Q: What does PET-OMat-S (machine-learned potential) give for a Se_As center (site 2 of 6) in In₃Ga₅P₂As₆ (Cm, #8) (1 in 18)?
A: The substitutional energy is -0.1 eV.

Q: What does DFT-r2SCAN give for NbMo₄CuAl₂ (Pm, #6)?
A: The lattice parameter along the a axis is 4.892 Å, the cell parameter along the b axis is 4.919 Å, the c-axis lattice parameter is 5.072 Å, the density is 8.084 g cm⁻³, the mean nearest-neighbor separation is 2.523 Å and the average distance d_avg from Cu to the 14 nearest atoms is 2.882 Å.

Q: What does DFT-PBEsol give for a Be_Mn center in MnAl (manganese aluminum) (Pm3̄m, #221) (6.25% Be)?
A: The lattice parameter along the a axis is 2.911 Å, the average distance from the dopant site to its 8 nearest neighbors is 2.495 Å and the lattice volume change on a per-atom basis is -0.290 %.

Task: estimate the DFT-PBEsol result for TiNbAu (P4/nmm).
Answer: B0 167 GPa

Q: What does DFT (LDA) give for SrRuO₃ (SRO) (Imma, #74) (remark: doubtful: it includes the strain energy of another functional's geometry)?
A: The formation energy from the elements is -2.2 eV per atom.

Task: estimate the r2SCAN+D3(BJ)-ATM result for a La_Zr center (site 1 of 2) in BaSr₃Zr₄O₁₂ (Pm, #6) (1 in 8).
Answer: cell spin magnetic moment 1 Bohr magnetons and max. atomic spin moment ms 0.165 Bohr magnetons

Task: estimate the DFT-PBEsol result for the (110) surface plane of FeRhPd (P4/nmm, #129) (3.8 Å film).
Answer: mean nearest-neighbor separation 2.498 Å, separation of the film's two opposite outermost atomic planes 1.910 Å and shortest interatomic distance d_min 2.472 Å

Task: estimate the PBE0 result for Pb₄Sn₄S₂TeSe₅ (Pm, #6) (remark: doubtful: it includes the strain energy of another functional's geometry).
Answer: ΔE_mix vs. R3̄m Pb₂Sn₂SSe₃ and R3̄m Pb₂Sn₂STe₃ -8.951 meV atom⁻¹

Task: estimate the BEEF-vdW result for a neutral V_Fe center (next to 4 Fe, 2 Ni and 6 Pt) in Fe₆Pt₅Ni (Immm, #71) (36-atom cell).
Answer: average DOS within approximately ±0.4 eV of the Fermi level 0.786 states/eV per atom, spin polarization near the Fermi level -41.32 %, cell spin magnetic moment 55.45 Bohr magnetons and max. atomic spin moment ms 2.933 Bohr magnetons

Task: estimate the r2SCAN+rVV10 result for NiIn₂GeO₆ (R3, #146).
Answer: calculated largest spacing between adjacent energy levels near the Fermi level 1.707 eV and calculated ε(lowest unoccupied) − ε(highest occupied) 1.707 eV

Task: estimate the DFT-PBEsol result for the (100) surface plane of RaMnSbF (P4/nmm, #129) (6.7 Å film) (remark: not the ground state).
Answer: net spin moment 0.7 μB/atom

Task: estimate the PET-OMat-S (machine-learned potential) result for TaW₂ (P6₃/mmc, #194).
Answer: shear modulus (VRH average) 65.23 GPa, isotropic Young's modulus in the Voigt–Reuss–Hill (VRH) scheme 179.1 GPa, elastic stiffness c11 348.0 GPa, elastic stiffness c12 194.6 GPa, elastic stiffness c13 172.5 GPa and elastic stiffness c33 338.4 GPa